DFT results

When LiSrBS$_{3}$ [No. 62] is calculated with hybrid DFT (HSE06), the theoretical least direct gap is 3.44 eV.
When beta-La$_{2}$WO$_{6}$ is calculated with hybrid DFT (HSE06), the theoretical least direct gap is 4.81 eV.
We ran DFT (r2SCAN) on Cu$_{2}$CdO$_{4}$ (copper cadmium oxide) [No. 88] and found that its theoretical least direct gap is 0.61 eV.
We ran hybrid DFT (HSE06) on ZnSnP$_{2}$O$_{7}$ [No. 2] and found that its theoretical least direct gap is 5.08 eV, its theoretical band gap with spin-orbit coupling is 4.95 eV, its density is 3.66 g/cm³ and its energy above competing phases is 35 meV/atom.
We ran HSE06+D3 on Sb$_{2}$Te$_{3}$ [No. 62] and found that its theoretical least direct gap is 0.91 eV, its theoretical band gap with spin-orbit coupling is 0.54 eV, its density is 6.81 g/cm³ and its energy above competing phases is 34 meV/atom. Measurements on Sb2Te3 (R-3m) find a band gap of 0.3 eV (300 K). Measurements on Sb2Te3 (tetradymite, R-3m) find a density of 6.44 g/cm³.
We ran hybrid DFT (HSE06) on SiSe [No. 62] and found that its theoretical least direct gap is 0.74 eV.
When ZrSnI$_{6}$ (zirconium tin iodide) [No. 163] is calculated with hybrid DFT (HSE06), the theoretical least direct gap is 2.14 eV and the theoretical band gap with spin-orbit coupling is 1.99 eV.
We ran r2SCAN+rVV10 on Ba$_{2}$CuO$_{2}$Br$_{2}$ [No. 139] and found that its theoretical least direct gap is 1.00 eV.
When Hg2CdZnS4 [I-4] is calculated with hybrid DFT (HSE06), the theoretical least direct gap is 1.45 eV.
When Li$_{3}$In(PO$_{4}$)$_{2}$ [No. 12] is calculated with hybrid DFT (HSE06), the theoretical least direct gap is 5.78 eV and the theoretical band gap with spin-orbit coupling is 5.59 eV.
When Na2SnTeO6 [P21/c] is calculated with hybrid DFT (HSE06), the theoretical least direct gap is 3.03 eV, the theoretical band gap with spin-orbit coupling is 3.03 eV, the density is 5.67 g/cm³ and the energy above competing phases is 64 meV/atom.
When ZnIn$_{2}$SnSb$_{4}$ (zinc indium tin antimonide) [No. 121] is calculated with hybrid DFT (HSE06), the theoretical least direct gap is 0.41 eV and the theoretical band gap with spin-orbit coupling is 0.15 eV.